Simulation summary

N2_ad → 2 N_ad step on the Si-terminated PtSi(011) slab (bulk cell with b < a < c) | optB88-vdW//rev-vdW-DF2 (remark: the same calculation in rev-vdW-DF2 missed its lab check; a structure isn't fully relaxed; the surface itself rearranges; a much lower path may exist) | forward activation barrier from the adsorbed reactant: 3.15 eV | transition-state energy referenced to the vapor-phase reactant: 3.00 eV
amorphous indium zinc oxide with an atomic In:Zn ratio of 1:2, In atom (bonded to 6 O; 3.62 Å from the defect) at an O vacancy holding one H (charge -1; as H on metal; the missing O was bonded to 1 In and 2 Zn; nearest metals Zn at 1.8 Å, Zn at 2.0 Å, In at 2.2 Å, In at 3.2 Å and Zn at 3.3 Å) | HSE06 on r²SCAN geometries (remark: such values missed their lab check, which had only other elements; a learned potential made the glass; it may ionize in a larger cell; metals trap two of the electrons, and in HSE06 such forms are almost never as stable as charge +1) | C_Q (e²qQ/h) of ¹¹⁵In: 129 MHz
Σ77 (8-23)[11-2] symmetric tilt grain boundary in CsCl-type RhAl | RPBE (remark: not checked against measurements) | excess energy of the grain boundary per unit area: 1.430 J/m2
3-layer stack of BN in Ab Ca Ab stacking, sites lettered from the bottom, anions in capitals, in an applied vertical field D/ε0, positive upward, atoms held fixed | r²SCAN+rVV10 (remark: not checked against measurements) | clamped-ion out-of-plane polarizability per unit area over ε_0 (derivative of the potential step with respect to the field): 6.17 angstrom
single gas-phase pair of neutral Rh and Ta atoms, lowest electronic state found, head-on collision, by centre-of-mass energy | scalar-relativistic MP2 (remark: not checked against measurements; less sure, as one determinant describes the pair poorly) | minimum internuclear distance at a collision energy of 1000 eV: 0.716 angstrom
gas-phase electron-impact dissociative ionization e + AlBrI → AlI⁺ + Br + 2e | r²SCAN-D4//ωB97X-D3(BJ) (remark: not checked against measurements) | thermochemical reaction threshold ΔE(0 K): 11.27 eV
amorphous gallium zinc oxide with an atomic Ga:Zn ratio of 2:1, O atom (neighbours Ga at 1.86 Å (which has 5 O), Zn at 1.90 Å (4 O), Zn at 1.92 Å (3 O); 5.41 Å from the defect) at an O vacancy holding one H (charge 0; as H on metal; the missing O was bonded to 2 Ga and 1 Zn; nearest metals Zn at 1.8 Å, Ga at 1.8 Å, Ga at 2.4 Å, Ga at 3.0 Å and Ga at 3.3 Å) | LAK on r²SCAN geometries (remark: a learned potential made the glass; this form is never the stable one in HSE06) | local s spin magnetization inside the PAW sphere: 0.007 electrons | p-orbital spin population in the atom's PAW sphere: 0.049 electrons
gas-phase formation of ScBr2Cl and HBr from ScBr3 and HCl by protonolysis | collision-limit rate theory on PBE0-D3(BJ)//ωB97X-D3(BJ) (remark: the same calculation in ωB97M-V missed its lab check on rates; no saddle was found, and the real rate may be far lower) | log10 rate constant (upper bound, cm3 molecule-1 s-1, 100 °C, high-P limit): -9.6 | log10 rate constant (upper bound, cm3 molecule-1 s-1, 200 °C, high-P limit): -9.5 | log10 rate constant (upper bound, cm3 molecule-1 s-1, 300 °C, high-P limit): -9.5 | log10 rate constant (upper bound, cm3 molecule-1 s-1, 400 °C, high-P limit): -9.4
adsorbate-free cubic-phase TaN(100) with structural distortion, N atom (bonded to 2 C, and to Ta of the surface) of intact adsorbed pyridine, coverage 0.65 per nm² | r²SCAN ΔSCF on r²SCAN+rVV10 geometries (remark: its lab check passed, but had no case like this; the thin slab distorts; the surface is metastable, as it has a lower form; the slab is probably too thin, so it may be 0.4 eV off) | N 1s core-level binding energy relative to E_F (calibrated against one experimental peak): 398.34 eV | N 1s core-level shift with respect to the substrate line: -0.08 eV | initial-state N 1s chemical shift referenced to the substrate signal: -1.09 eV | final-state contribution to the N 1s core-level shift relative to the substrate peak: 1.01 eV
a-In–Ga–Zn–O with cation ratio In:Ga:Zn = 1:1:2, In atom (bonded to 6 O; 3.59 Å from the defect) at interstitial H (charge -1; as H on metal; nearest metals Zn at 1.8 Å, In at 1.9 Å, Zn at 2.9 Å, Ga at 3.0 Å and Zn at 3.2 Å) | DFT (r2SCAN) (remark: such values missed their lab check, which had only other elements; a learned potential made the glass; usually not the lowest form at this charge) | C_Q (e²qQ/h) of ¹¹⁵In: -123 MHz | asymmetry η_Q of the quadrupole coupling tensor: 0.38
alpha-Al2O3 (R-3c), interstitial Al, charge -2, spin 1/2, about C3 symmetry, nucleus: O with 4 Al at 1.82 to 2.00 Å, 3.67 Å from the atom with the most spin, mean of 3 alike | hybrid DFT (HSE06) (remark: the state is in doubt) | ¹⁷O isotropic hyperfine coupling constant: -1.68 MHz | anisotropic part b of the ¹⁷O hyperfine interaction (A∥ = a_iso + 2b): -0.28 MHz | C_Q(¹⁷O): 2.22 MHz | asymmetry of the EFG tensor: 0.28 | site spin magnetisation (Voronoi-cell integration): 0.002 electrons | p-orbital spin population in the atom's PAW sphere: 0.001 electrons
TiO2:Hf (rutile, 1 Hf_Ti in 8 f.u.), (110) film clamped to the lattice of SnO2, space group Cm, the ideal rutile cell's axes a ≤ b | DFT-LDA (remark: not checked against measurements; functionals give different space groups; for one orientation of the dopants) | cell length a: 4.572 angstrom | cell parameter along the b axis: 4.572 angstrom | c-axis length: 3.192 angstrom | V_f.u.: 33.27 Å³ | max. cell-angle deviation from 90°: 4.3 °
monolayer WSe2 with an adsorbed Bi_3 cluster, lowest form found, unreacted with the surface | DFT (PBEsol) (remark: the same calculation in r2SCAN+rVV10 missed its lab check) | average adatom–adatom binding energy per atom of the cluster, isolated-adatom reference (positive = attractive): 1.74 eV | dissociation energy for loss of one atom as an isolated adatom: 2.45 eV | per-atom atomization energy of the supported cluster, to free atoms and the bare surface: 2.00 eV
gaseous YCp3(OMe2) | PBE0-D3(BJ) | dipole moment of the molecule, μ: 4.03 D | HOMO level: -5.33 eV | calculated ΔE_HOMO-LUMO: 4.88 eV | E_ZPE: 877.8 kJ/mol | S° at T = 298 K: 597 J/(mol K) | harmonic ν̃ of the most intense IR band: 797 cm^-1
gas-phase reaction GeMe3 → GeMe2 + Me | a collision-limit estimate on ωB97M(2)//PBE0-D3(BJ) (remark: not checked against measurements; a structure keeps a stray imaginary mode) | upper bound on log10(k∞/s⁻¹) at 200 °C: -5.1 | upper bound on log10(k∞/s⁻¹) at 300 °C: -1.1 | upper bound on log10(k∞/s⁻¹) at 400 °C: 1.7
rhombohedral YOF (R-3m), Si on the F site | DFT (r2SCAN) (remark: this charge state isn't settled) | Q_Bader(Si), q = -4: -2.01 e
hydroxylated h-La2O3(0001) (rearranged, surface OH) after OH → Cl substitution at 2.5 nm⁻², reaction OH(surface) + 1/2 Cl2(g) → Cl(surface) + 1/2 O2(g) + 1/2 H2(g), 1.20 nm² cell | RPBE//r²SCAN+rVV10 (remark: not checked against measurements) | mean differential reaction energy over the range from zero to this coverage: 0.59 eV
water-induced Si–F bond scission in the SiH2(SiH3)–F cluster model of post-halogen-etch Si in aqueous media, 3 further explicit waters, in pure water, associative path | ωB97M-V/C-PCM//B3LYP-D4 (remark: this method missed its lab check; no saddle was found, so a constrained structure stands in for it) | ΔG‡(TS1) vs. separated reactants (Si–O formation, 25 °C): 28.1 kJ/mol
methylated amorphous SiO2 as a model for SiOCH, with 2.8 Si–CH3 nm⁻² and 1.4 OH nm⁻², H2 adsorbed on a full inhibitor layer of (dimethylamino)trimethylsilane (bound by SiMe3(NMe2) + H* → SiC3H9* + C2H7N; 0.7 per nm²), 1.45 nm² cell | transition-state theory on HSE06-D3(BJ)//r²SCAN+rVV10 (remark: r2SCAN+rVV10 missed its lab check on layers' densities and losses; one patch of a glass that a learned potential made; the slab may have a lower form) | 150 °C rate constant for desorption as the intact molecule, as log10(k/s⁻¹): 11.8 | 250 °C rate constant for desorption as the intact molecule, as log10(k/s⁻¹): 11.7 | 350 °C rate constant for desorption as the intact molecule, as log10(k/s⁻¹): 11.6 | 450 °C rate constant for desorption as the intact molecule, as log10(k/s⁻¹): 11.6
(111) face of silicon whose topmost atoms each carry a single hydrogen atom, Ru atom (in H2O4Ru; bonded to 4 O, and to 3 Si of the surface) of reacted RuO4 (split into Ru (on Si), 2 × OH (with H from the slab, on Si) and 2 × O (on Si)), coverage 0.87 per nm² | HSE06 ΔSCF on r²SCAN+rVV10 geometries (remark: its lab check passed, but had no case like this; its calibration, in a metal, may not carry over; other products may be lower; less sure, as electrons probably drifted into a level that the hole pulls down; less sure for a transition metal in a compound) | BE(Ru 3d5/2) relative to E_vac of the surface prior to adsorption (single-line experimental calibration): 283.17 eV
InGaZnO4 with an amorphous structure, O atom (bonded to 2 In and 2 Ga; 2.55 Å from the defect) at an O vacancy holding two H (charge 0; as two H on metals; the missing O was bonded to 3 In and 1 Zn; nearest metals In at 1.8 Å, Zn at 2.0 Å, In at 2.2 Å, In at 2.6 Å and Ga at 3.5 Å) | DFT (r2SCAN) (remark: not checked against measurements; a learned potential made the glass; includes a lasting rearrangement of the glass; with the core hole its sign may differ) | initial-state ΔBE(O 1s) vs. the O mean in the defect-free film: 0.34 eV | initial-state O 1s core-level binding energy shift relative to the same atom in the defect-free structure: -0.26 eV
splitting of surface-bound CH3OH into surface-bound CH3O and H on the ruthenium (0001) surface already carrying 1.3 ethylcyclopentadienyl ligands per square nanometer, 1.59 nm² cell | harmonic transition-state theory on RPBE//rev-vdW-DF2 (remark: any barrier to entering the layer is left out) | log10 of the reactive sticking coefficient at 300 °C, neglecting site blocking by the layer: -9.6
a-In–Ga–Zn–O with cation ratio In:Ga:Zn = 4:1:1, O atom (bonded to 2 In and 2 Zn; 2.89 Å from the defect) at an O vacancy holding one H (charge +1; as H on metal; the missing O was bonded to 3 In and 1 Ga; nearest metals In at 2.2 Å, In at 2.3 Å, Zn at 2.8 Å, In at 2.8 Å and Ga at 3.3 Å) | HSE06 on r²SCAN geometries (remark: such values missed their lab check; a learned potential made the glass) | ¹⁷O C_Q: -1.37 MHz
third saddle point along the reaction path for Ge–Sn bond rupture by HF in water-solvated GeH2(OH)-SnH3 (cluster model for GeSn), 3 further explicit waters, etchant at 1 mol/L, associative path; at this point: H transfer | B3LYP-D4/C-PCM | d(Ge–Sn) for the bond to the leaving group: 4.651 angstrom | imaginary-mode frequency ν_i (magnitude): 1289 cm^-1
AlN(0001), with NH2 on three in four of the top Al atoms and NH3 on the rest, carrying the product of N-H* + MoOCl4 → N-MoOCl3* + HCl, reaction MoOCl3* + H2 → MoHCl3(OH)*, 1.00 nm² cell, gas at 10 Pa | transition-state theory on ωB97M-V//r²SCAN+rVV10 (remark: not checked against measurements; the polar slab has an unscreened field; the precursor's own reaction is doubtful; the reference surface relaxed to a lower form; with estimated vibrations) | log10 k_fwd (k_fwd in s⁻¹, adsorbed reactant) at 250 °C: -11.2
amorphous-phase Al2SiO5, one Ar atom, at one cell's lowest site, centred 2.46 Å from the nearest atom of the undisturbed glass, closest contact Ar to O 2.73 Å, at rest | r²SCAN+rVV10 (remark: a learned potential made the glass) | net Bader charge of the argon atom: -0.02 e | largest atomic displacement u_max (glass atoms only): 0.31 angstrom | distortion energy of the glass matrix: 0.17 eV
single gas-phase pair of neutral He and B atoms, lowest electronic state found, spin-unrestricted | scalar-relativistic ωB97M-V (remark: unlike r2SCAN's) | N_α − N_β at R = 0.3 Å: 1 | N_α − N_β at R = 0.35 Å: 1 | N_α − N_β at R = 0.4 Å: 1 | N_α − N_β at R = 0.45 Å: 1 | N_α − N_β at R = 0.7 Å: 1 | N_α − N_β at R = 0.8 Å: 1
gas-phase reaction SiCl(CH3)3 + Si(OH)2(OSiH3)2 → Si(CH3)3(OSi(OH)(OSiH3)2) + HCl, second reactant: a molecular model of a geminal silanol; surface modeled: silica | transition-state theory with Eckart tunneling on PW6B95-D3(BJ)//ωB97X-D3(BJ) (remark: not checked against measurements) | log₁₀[k_∞(100 °C)/(cm³ molec⁻¹ s⁻¹)]: -30.2 | log₁₀[k_∞(200 °C)/(cm³ molec⁻¹ s⁻¹)]: -27.4 | log₁₀[k_∞(300 °C)/(cm³ molec⁻¹ s⁻¹)]: -25.6 | log₁₀[k_∞(400 °C)/(cm³ molec⁻¹ s⁻¹)]: -24.3
splitting of the Zn(OH)(H2O)2-OGa(OH)2(H2O) cluster at its Zn-O linkage by OH⁻ in aqueous medium (model for IGZO, ITO and other In, Ga, Zn or Sn oxides), 3 further explicit waters, etchant at 1 mol/L, hydrolysis | ωB97M-V/SMD//B3LYP-D4 (remark: this method missed its lab check; the metal has fewer neighbors than in many solids, so may react far more easily than its film; the metal may hold too few waters; ωB97M-V's barriers on metals are below measured ones; forms with a further bridge, which can be much lower, were left out) | Gibbs free energy barrier at 25 °C (largest rise from the reactants or any preceding minimum): 27.7 kJ/mol | log10 of the Eyring rate constant per bond (s⁻¹) at 25 °C and 1 M etchant: 7.9
clean Mo(110) surface, reaction [C4H9O3P]H* + Hf(NMe2)4 → [C4H9O3P]Hf(NMe2)3* + HNMe2 (Hf(NMe2)4 = tetrakis(dimethylamido)hafnium) at a full inhibitor layer of butylphosphonic acid (bound by BuPO3H2 → PC4H10O3* + ½ H2; 5.9 per nm²), 1.54 nm² cell, gas at 10 Pa | transition-state theory on r²SCAN+rVV10 (remark: not checked against measurements; from a constrained structure, not a true saddle; with estimated vibrations) | Arrhenius activation energy for reaction from the adsorbed state (250 °C): 5.40 eV | log10(A / s⁻¹) for the reaction from the adsorbed state at 250 °C: 9.1 | log10 k_fwd (k_fwd in s⁻¹, adsorbed reactant) at 250 °C: -42.9 | base-10 logarithm of the reactive sticking coefficient, 250 °C: -57.7
clean TiN (100) facet, reaction RuO4 → RuO3* + O* at a full inhibitor layer of 1,2,4-triazole (bound by triazole → C2H2N3* + ½ H2; 5.6 per nm²), less one molecule per cell,, 1.78 nm² cell, gas at 10 Pa | transition-state theory on optB88-vdW//r²SCAN+rVV10 (remark: not checked against measurements; from a constrained structure, not a true saddle; with estimated vibrations) | Arrhenius activation energy for reaction from the adsorbed state (250 °C): 0.64 eV | log10 k_fwd (k_fwd in s⁻¹, adsorbed reactant) at 250 °C: 7.0 | log10(k_rev/s⁻¹) at 250 °C: 11.2 | base-10 logarithm of the per-site forward rate in s⁻¹ at 250 °C, assuming no reverse reaction: 4.3
CH3CH2CH2CH3 adsorbed on Ni(111) | optB88-vdW//rev-vdW-DF2 (remark: the same calculation in rev-vdW-DF2 missed its lab check on binding energies) | harmonic Gibbs free energy of adsorption at 10 Pa and 200 °C: 0.54 eV | harmonic Gibbs free energy of adsorption at 10 Pa and 300 °C: 0.76 eV | harmonic Gibbs free energy of adsorption at 10 Pa and 400 °C: 0.98 eV